aqueous oxidation of the Ge-Si bond of Ge(OH)-Si at a corner of a ten-atom cage cut from silicon and capped with H, as on a (111) face, with Si elsewhere (a cluster model of SiGe) by peracetic acid, 3 further explicit waters, etchant at 1 mol/L, multistep oxidation; PBE0-D3(BJ)/SMD//B3LYP-D4 (remark: this method missed its lab check); G(reactant complex) − G(separated reactants) at 25 °C: 9.8 kJ/mol; Gibbs energy of activation Δ‡G for TS1 measured from the isolated reactants (formation of the Si-O bond, 25 °C): 74.7 kJ/mol; relative Gibbs energy of the intermediate (bond unbroken, 25 °C, separated reactants = 0): 51.7 kJ/mol; Gibbs energy of the second transition state relative to the separated reactants (Ge-O forms, Ge-Si breaks and O-O breaks, 25 °C): 62.9 kJ/mol; ΔGPC relative to isolated reactants (T = 25 °C): -393.2 kJ/mol
HF2⁻-induced splitting of Si(OH)2F-OSiH3 (SiO2 model cluster) at its Si–O bond under aqueous conditions, 4 further explicit waters, etchant at 1 mol/L, associative path; ωB97M-V/C-PCM//B3LYP-D4 (remark: this method missed its lab check); G(reactant complex) − G(separated reactants) at 25 °C: 5.2 kJ/mol; Gibbs energy of activation Δ‡G for TS1 measured from the isolated reactants (formation of the Si-F bond, 25 °C): 26.1 kJ/mol; relative free energy ΔG of the adduct IM1 at 25 °C (separated reactants taken as zero): 4.0 kJ/mol; ΔG(IM2) relative to isolated reactants (adduct, T = 25 °C): 31.8 kJ/mol; TS3 free energy vs. free reactants (Si-O bond rupture, 25 °C): 32.3 kJ/mol; ΔGPC relative to isolated reactants (T = 25 °C): -7.0 kJ/mol
the aqueous cleavage of the Si-N bond of Si(NHSiH3)(NH2)2-NHSiH3 (a cluster model of silicon nitride) by two HF, 3 further explicit waters, etchant at 1 mol/L, its parts already together, associative path; LC-ωPBE-D3(BJ)/SMD//B3LYP-D4 (remark: this method missed its lab check); G(reactant complex) − G(separated reactants) at 25 °C: -15.4 kJ/mol; free energy of TS1 (Si–F formation with H transfer) relative to the isolated reactants at 25 °C: 5.3 kJ/mol; relative free energy ΔG of the adduct IM1 at 25 °C (separated reactants taken as zero): -53.4 kJ/mol; free energy at 25 °C of the second activated complex (2 hydrogen transfers) relative to the sum of the individual reactant free energies: -46.2 kJ/mol; ΔG(IM2) relative to isolated reactants (adduct, T = 25 °C): -76.1 kJ/mol; Gibbs energy of the third activated complex (Si-F bond forming) minus the summed Gibbs energies of the individual reactants at 25 °C: -44.4 kJ/mol
Si–C bond cleavage by aqueous HF2⁻ in the low-k organosilicate cluster model Si(OH)3-CH3, 1 further explicit water, etchant at 1 mol/L, associative path; ωB97M-V/SMD//B3LYP-D4 (remark: this method missed its lab check; with so few waters the separated reactants lie too high, so the etchant seems too reactive); G(reactant complex) − G(separated reactants) at 25 °C: 7.2 kJ/mol; Gibbs energy of activation Δ‡G for TS1 measured from the isolated reactants (formation of the Si-F bond, 25 °C): 55.3 kJ/mol; ΔG(separated reactants → intermediate adduct) at 25 °C: 40.2 kJ/mol; ΔG(isolated reactants → transition state 2) for Si–C cleavage accompanied by H transfer at 25 °C: 147.5 kJ/mol; ΔGPC relative to isolated reactants (T = 25 °C): -82.0 kJ/mol
NH3-assisted hydrolysis of the Si–H bond of the silicon cluster model Si(SiH3)(OH)2-H in aqueous solution, 3 further explicit waters, etchant at 1 mol/L, associative path; LC-ωPBE-D3(BJ)/SMD//B3LYP-D4 (remark: this method missed its lab check); G(reactant complex) − G(separated reactants) at 25 °C: 12.5 kJ/mol; free energy of TS1 (Si–O formation with H transfer) relative to the isolated reactants at 25 °C: 47.5 kJ/mol; ΔG(separated reactants → intermediate adduct) at 25 °C: 41.4 kJ/mol; Gibbs free energy ΔG at 25 °C of the second transition state, in which the Si–H bond breaks and hydrogen is transferred, referenced to infinitely separated reactants: 69.5 kJ/mol; ΔGPC relative to isolated reactants (T = 25 °C): -72.0 kJ/mol
F⁻ attack on a Si(OH)2F-GeH3 cluster representing SiGe with Si–Ge bond rupture in aqueous medium, 3 further explicit waters, etchant at 1 mol/L, associative path; ωB97M-V/SMD//B3LYP-D4 (remark: this method missed its lab check); G(reactant complex) − G(separated reactants) at 25 °C: 12.0 kJ/mol; Gibbs energy of activation Δ‡G for TS1 measured from the isolated reactants (formation of the Si-F bond, 25 °C): 23.8 kJ/mol; relative free energy ΔG of the adduct IM1 at 25 °C (separated reactants taken as zero): 1.9 kJ/mol; relative free energy of TS2 at 25 °C (Si-Ge cleavage, separated reactants taken as zero): 30.8 kJ/mol; free energy of intermediate 2, with the bond cleaved and a new group on the centre, relative to the isolated reactants at 25 °C: 6.0 kJ/mol; ΔG‡ for H transfer via TS3 measured from the separated reactants at 25 °C: 10.6 kJ/mol
the aqueous cleavage of the Hf-O bond of HfF3-OHf(OH)3 (a cluster model of HfO2) by H3PO4, 3 further explicit waters, etchant at 1 mol/L, a path on which the metal first binds the new group; r²SCAN-D4/SMD//B3LYP-D4 (remark: this method missed its lab check; includes the metal's uptake of water; the metal may hold too few waters; forms with a further bridge, which can be much lower, were left out); G(reactant complex) − G(separated reactants) at 25 °C: -109.2 kJ/mol; G(first intermediate) − G(separated reactants) at 25 °C (intermediate with the bond intact and a new non-water group on the metal): -148.3 kJ/mol; G_rel of the 2nd TS (H transfer, 25 °C, reference: reactants at infinite separation): -138.5 kJ/mol; second-intermediate free energy referenced to the free reactants (bond not yet broken, entering group other than water bonded to the metal, 25 °C): -156.8 kJ/mol; TS3 free energy vs. free reactants (Hf-O bond rupture, 25 °C): -112.0 kJ/mol; ΔGPC relative to isolated reactants (T = 25 °C): -126.2 kJ/mol
Si–N bond cleavage by aqueous OH⁻ in the silicon nitride cluster model Si(NH2)2(OH)-NHSiH3, 6 further explicit waters, etchant at 1 mol/L, associative path; r²SCAN-D4/SMD//B3LYP-D4 (remark: this method missed its lab check); G(reactant complex) − G(separated reactants) at 25 °C: -9.8 kJ/mol; free energy of TS1 (Si–O formation with H transfer) relative to the isolated reactants at 25 °C: 46.5 kJ/mol; relative free energy ΔG of the adduct IM1 at 25 °C (separated reactants taken as zero): 12.1 kJ/mol; G_rel of the 2nd TS (H transfer, 25 °C, reference: reactants at infinite separation): 26.8 kJ/mol; ΔG(IM2) relative to isolated reactants (adduct, T = 25 °C): -6.2 kJ/mol; Gibbs free energy change for forming the third intermediate (adduct) from the isolated reactants at 25 °C: -11.8 kJ/mol
wet-etch step in which H3PO4 in water breaks the Zr-O bond of the ZrO2 cluster model Zr(OH)3-OZr(OH)3, 4 further explicit waters, etchant at 1 mol/L, a path on which the metal first binds the new group; PBE0-D3(BJ)/SMD//B3LYP-D4 (remark: this method missed its lab check; includes the metal's uptake of water; the metal may hold too few waters; forms with a further bridge, which can be much lower, were left out); G(reactant complex) − G(separated reactants) at 25 °C: -97.5 kJ/mol; Gibbs energy of activation Δ‡G for TS1 measured from the isolated reactants (formation of the Zr-O bond, 25 °C): -63.7 kJ/mol; G(first intermediate) − G(separated reactants) at 25 °C (intermediate with the bond intact and a new non-water group on the metal): -105.3 kJ/mol; second-intermediate free energy referenced to the free reactants (bond not yet broken, entering group other than water bonded to the metal, 25 °C): -82.6 kJ/mol; TS3 free energy vs. free reactants (Zr-O bond rupture, 25 °C): -57.7 kJ/mol; ΔGPC relative to isolated reactants (T = 25 °C): -86.8 kJ/mol
HF2⁻-induced splitting of Zr(OH)3-OZr(OH)3 (ZrO2 model cluster) at its Zr–O bond under aqueous conditions, 1 further explicit water, etchant at 1 mol/L, a path on which the metal first binds the new group; ωB97M-V/C-PCM//B3LYP-D4 (remark: this method missed its lab check; includes the metal's uptake of water; the metal may hold too few waters; with so few waters the separated reactants lie too high, so the etchant seems too reactive; forms with a further bridge, which can be much lower, were left out); G(reactant complex) − G(separated reactants) at 25 °C: -12.0 kJ/mol; Gibbs energy of activation Δ‡G for TS1 measured from the isolated reactants (formation of the Zr-F bond, 25 °C): -4.7 kJ/mol; G(first intermediate) − G(separated reactants) at 25 °C (intermediate with the bond intact and a new non-water group on the metal): -90.9 kJ/mol; relative free energy of TS2 at 25 °C (Zr-F bond formation, separated reactants taken as zero): -74.6 kJ/mol; second-intermediate free energy referenced to the free reactants (bond not yet broken, entering group other than water bonded to the metal, 25 °C): -164.9 kJ/mol; ΔG‡ for H transfer via TS3 measured from the separated reactants at 25 °C: -105.5 kJ/mol
acid-hydrolytic Si-H bond rupture in the SiH2(GeH3)-H cluster of SiGe with H3O⁺ in water, 3 further explicit waters, etchant at 1 mol/L, direct path with no adduct; r²SCAN-D4/SMD//B3LYP-D4 (remark: this method missed its lab check; probably too high, as the hydronium must stay beside the bond); G(reactant complex) − G(separated reactants) at 25 °C: 32.8 kJ/mol; ΔG(separated reactants → TS) at 25 °C for Si–H rupture accompanied by Si–O formation and 3 H transfers: 118.9 kJ/mol; ΔGPC relative to isolated reactants (T = 25 °C): -12.5 kJ/mol
Si–N bond-breaking reaction between H3PO4 and Si(NH2)2-NH in the Si3N4 model ring Si(NH2)2NH(SiH2NH)3 under aqueous conditions, 3 further explicit waters, etchant at 1 mol/L, associative path; ωB97M-V/C-PCM//B3LYP-D4 (remark: this method missed its lab check); G(reactant complex) − G(separated reactants) at 25 °C: -6.6 kJ/mol; Gibbs energy of activation Δ‡G for TS1 measured from the isolated reactants (formation of the Si-O bond, 25 °C): 30.6 kJ/mol; relative free energy ΔG of the adduct IM1 at 25 °C (separated reactants taken as zero): -24.4 kJ/mol; G_rel of the 2nd TS (H transfer, 25 °C, reference: reactants at infinite separation): -21.1 kJ/mol; ΔG(IM2) relative to isolated reactants (adduct, T = 25 °C): -25.4 kJ/mol; TS3 free energy vs. free reactants (Si-N bond rupture, 25 °C): -8.1 kJ/mol
In-As bond-breaking step in wet etching of InAs (modeled by the In(OH)2(H2O)-AsH2 cluster) by liquid water, no further explicit waters, etchant at 1 mol/L, hydrolysis; ωB97M-V/SMD//B3LYP-D4 (remark: this method missed its lab check; includes the metal's uptake of water; the metal may hold too few waters); G(reactant complex) − G(separated reactants) at 25 °C: 4.9 kJ/mol; ΔG(TS1) relative to reactants at infinite separation, 2 H transfers, 25 °C: 116.8 kJ/mol; ΔG(intermediate) vs. separated reactants (bond intact, no new ligand on the metal except H2O, 25 °C): 52.1 kJ/mol; ΔGPC relative to isolated reactants (T = 25 °C): 65.1 kJ/mol
aqueous cleavage of the Si-H bond of Si-H at a corner of a ten-atom cage cut from silicon and capped with H, as on a (111) face (a cluster model of silicon) by water (helped by NH3), 3 further explicit waters, etchant at 1 mol/L, associative path; PBE0-D3(BJ)/SMD//B3LYP-D4 (remark: this method missed its lab check); G(reactant complex) − G(separated reactants) at 25 °C: 26.1 kJ/mol; free energy of TS1 (Si–O formation with H transfer) relative to the isolated reactants at 25 °C: 79.6 kJ/mol; relative free energy ΔG of the adduct IM1 at 25 °C (separated reactants taken as zero): 65.0 kJ/mol; relative free energy of TS2 at 25 °C (Si-H cleavage, separated reactants taken as zero): 106.4 kJ/mol; free energy of intermediate 2, with the bond cleaved and a new group on the centre, relative to the isolated reactants at 25 °C: 86.1 kJ/mol; ΔGPC relative to isolated reactants (T = 25 °C): -20.1 kJ/mol
the aqueous cleavage of the Si-H bond of SiH2(SiH3)-H (a cluster model of silicon) by F⁻ with NH4⁺, 3 further explicit waters, etchant at 1 mol/L, its parts already together, associative path; r²SCAN-D4/SMD//B3LYP-D4 (remark: this method missed its lab check); G(reactant complex) − G(separated reactants) at 25 °C: 30.2 kJ/mol; Gibbs energy of activation Δ‡G for TS1 measured from the isolated reactants (formation of the Si-F bond, 25 °C): 64.4 kJ/mol; ΔG(separated reactants → intermediate adduct) at 25 °C: 61.8 kJ/mol; Gibbs free energy ΔG at 25 °C of the second transition state, in which the Si–H bond breaks and hydrogen is transferred, referenced to infinitely separated reactants: 79.4 kJ/mol; ΔGPC relative to isolated reactants (T = 25 °C): -16.6 kJ/mol
HF2⁻-induced splitting of AlCl2(H2O)-OAl(OH)2(H2O) (Al2O3 model cluster) at its Al–O bond under aqueous conditions, 3 further explicit waters, etchant at 1 mol/L, a path on which the metal first binds the new group; r²SCAN-D4/SMD//B3LYP-D4 (remark: this method missed its lab check; includes the metal's uptake of water; the metal may hold too few waters; forms with a further bridge, which can be much lower, were left out); G(reactant complex) − G(separated reactants) at 25 °C: -41.8 kJ/mol; free energy of TS1 (Al–F formation with H transfer) relative to the isolated reactants at 25 °C: -21.6 kJ/mol; G(first intermediate) − G(separated reactants) at 25 °C (intermediate with the bond intact and a new non-water group on the metal): -69.7 kJ/mol; free energy of the second transition state (Al–F bond formation and hydrogen transfer) with respect to the isolated reactants at 25 °C: -41.3 kJ/mol; second-intermediate free energy referenced to the free reactants (bond not yet broken, entering group other than water bonded to the metal, 25 °C): -86.5 kJ/mol; TS3 free energy vs. free reactants (Al-O bond rupture, 25 °C): -54.9 kJ/mol